Computed values

HCHO on Mo(110) in the presence of preadsorbed EtCp (2.3 ligands/nm²), supercell area of 1.75 nm² by rev-vdW-DF2 -> shortest bond from adsorbate C to surface Mo 2.33 Å, shortest bond from adsorbate H to surface Mo 2.04 Å, shortest bond from adsorbate O to surface Mo 2.09 Å, longest C-H bond length within the adsorbate 1.15 Å, C-O bond length within the adsorbate 1.43 Å